First-principles data

[HSE06] orthorhombic S3Sb2, Li-on-Sb substitution (Li_Sb), on the 4c site with 6 S neighbours at a mean 2.84 Å (remark: a further charge may be stable; a lower state may be missing): max. stable charge state q = 0.00 e, minimum stable charge q_min = -2 e
[r2SCAN+rVV10 with HSE06 band edges] Mg3CdTe4 (P-43m), W on Cd's site, an ordered alloy (remark: a further charge may be stable): max. stable charge state q = 2 e, minimum stable charge q_min = -1 e
[HSE06] Al7N8Sc (Cm), Cd-on-Al substitution (Cd_Al), an ordered alloy, on the 2a site with 4 N neighbours at a mean 1.91 Å (remark: a further charge may be stable; not checked against measurements): max. stable charge state q = 0.00 e, minimum stable charge q_min = -1 e
[DD-RSH-CAM] CN4Si2 (Aea2), Pb-on-C substitution (Pb_C) (remark: a further charge may be stable): max. stable charge state q = 1 e
[r2SCAN with HSE06 band edges] HfZrO4 (Cmmm), Cu on Zr's site (remark: a further charge may be stable; a charge may not be stable; the carriers may be the host's own; this method missed its lab check): max. stable charge state q = 3 e
[r2SCAN with HSE06 band edges] MgZn3Se4 (P-43m), interstitial Ta, an ordered alloy (remark: a lower state may be missing; a charge may not be stable; a further charge may be stable): max. stable charge state q = 5 e
[HSE06] Ge4SeS3 (P-1), Er on Ge's site, an ordered alloy, on the 2i site with 3 S neighbours at a mean 2.44 Å (remark: a further charge may be stable; this method missed its lab check): max. stable charge state q = 1 e, minimum stable charge q_min = 0.00 e
[HSE06] InAl7N8 (Cm), Mn on In's site, an ordered alloy (remark: this method missed its lab check): max. stable charge state q = 2 e, minimum stable charge q_min = -1 e